{"compound": "the fifth transition state in the aqueous cleavage of the Si-N bond of Si(NH2)2F-NHSiH3 (a cluster model of silicon nitride) by F⁻", "system": "4 further explicit waters, etchant at 1 mol/L, associative path; at this point: Si-N breaks", "method": "B3LYP-D4/C-PCM", "Si(central)–N(leaving) bond length [Å]": 2.668, "imaginary-mode frequency νi (magnitude) [cm-1]": 107}
{"compound": "reaction N(CH3)2* + HI* → HN(CH3)2* + I* on Mo(110)", "method": "rev-vdW-DF2", "remark": "not checked against measurements", "reaction energy with each species adsorbed separately [eV]": -1.69}